| Compound | Case | Theory | Remark | Δφ_bn (positive if EWF rises) [eV] |
|---|---|---|---|---|
| O-for-N substitution in a monoclinic HfO2(010) stack with TiN(001) electrodes on both sides | located in the electrode at a distance of 4.2 Å from interface #2, CN = 6 (Ti), areal concentration 9.4×10¹³ cm⁻² | r²SCAN | one site in one model; only its sign was checked against measurements | 0.01 |